Calculated properties

Crystal; Space group; Case; Functional; Remark; Result
Co2MnSi (110) [Fm-3m]/GdGaO3 (001) [Pnma]; -; -; r2SCAN+rVV10 with HSE06 band edges; "this method failed a lab check: a barrier's change between two metals on one substrate; 4f levels left out"; "electron Schottky barrier 2.17 eV; hole Schottky barrier 3.65 eV"
Re (0001) deposited on rock salt-structured TaN (110); -; -; r2SCAN+rVV10; -; interfacial distance 2.04 Å
GaAs (111)B [F-43m] deposited on GaGeTe (0001) [R-3m]; -; -; r2SCAN+rVV10; -; "work per unit area to separate the interface into two free surfaces 0.362 J/m^2; closest atomic contact across the interface 2.72 Å; interface dipole barrier 0.895 eV"
Bi2GeO5 (100) [Cmc21] covered by MgIn2S4 (100) [Fd-3m]; -; -; r2SCAN+rVV10 with HSE06 band edges; -; "VBM of the film relative to the substrate 0.861 eV; CBM of the film relative to the substrate 0.0558 eV"
Ama2 Sr2SnS4(010) on Fd-3m ZnAl2S4(110); -; -; r2SCAN+rVV10; -; "work per unit area to separate the interface into two free surfaces 0.766 J/m^2; closest atomic contact across the interface 2.35 Å; interface dipole barrier -1.52 eV"
ZrC (100) [Fm-3m] deposited on BaSe (100) [Fm-3m], coincidence cell 2; -; -; r2SCAN+rVV10; -; "closest atomic contact across the interface 2.98 Å; interface dipole barrier 0.640 eV"
V3Sn (100) [Pm-3n] deposited on C (100) [Fd-3m]; -; -; r2SCAN+rVV10; this method failed a lab check: work of separation; work per unit area to separate the interface into two free surfaces 5.20 J/m^2
La2O3 (0001) [P-3m1] covered by CaO2H2 (0001) [P-3m1]; -; -; r2SCAN+rVV10 with HSE06 band edges; -; "VBM of the film relative to the substrate -0.727 eV; CBM of the film relative to the substrate 0.142 eV"
Ir3Ta on amorphous Al2O3; -; -; r²SCAN; a learned potential made the glass; "vacuum work function of the separated metal slab 4.67 eV; work of separation with slabs frozen at the interface geometry 2.21 J/m^2"
Sr3Au on amorphous Al2O3; -; -; r2SCAN with HSE06 band edges; "a learned potential made the glass; doubtful"; hole Schottky barrier 5.07 eV
α-YAl3; -; -; r²SCAN; -; "energy released on reaction with solid magnesium 0.00 eV per Mg atom; first-step magnesium uptake by weight of starting material 0.0 %"
Fe (110) deposited on CaWO4 (001); -; -; r2SCAN+rVV10 with HSE06 band edges; -; electron Schottky barrier 1.25 eV
ZrNBr/HfSeS van der Waals heterostructure; -; -; r2SCAN+rVV10; -; "areal binding energy 13.5 meV Å⁻²; interlayer distance 3.42 Å; interfacial dipole step ΔV -0.0689 eV"
ScTi3V4W4B8C4; No. 25; -; r²SCAN; -; shear elastic modulus 201 GPa
F-43m CdSe(110) on R-3m KErTe2(10-14); -; -; r2SCAN+rVV10 with HSE06 band edges; 4f levels left out; "VBM of the film relative to the substrate -0.829 eV; CBM of the film relative to the substrate -1.08 eV"
HfNi4Be2Si2; No. 123; partner: Cu(001); r²SCAN; -; r2SCAN work of adhesion to Cu(001) 3.13 J/m^2